First-principles data

[r2SCAN+U] Be3Mn4Si3O12Se (space group P-43n), at 300 K: 50% quantile of the κL-weighted phonon frequency distribution = 50 cm-1, 90% quantile of the κL-weighted phonon frequency distribution = 136 cm-1
[r²SCAN] KNaC2 (space group Pnma) (remark: without LO-TO splitting): top zone-centre optical mode = 1891 cm-1
[r²SCAN] BaPbGeO4 (space group P212121), at 600 K: Λ_median of heat-carrying phonons = 13 nm, median group velocity of heat-carrying phonons = 1.7 km s⁻¹, thermal-conductivity-weighted median phonon lifetime = 6.5 ps
[r2SCAN+rVV10] ytterbium(II) iodide (space group P-3m1): one-dimensional rms displacement of Yb atoms at 298 K = 0.145 Å, one-dimensional rms displacement of I atoms at 298 K = 0.145 Å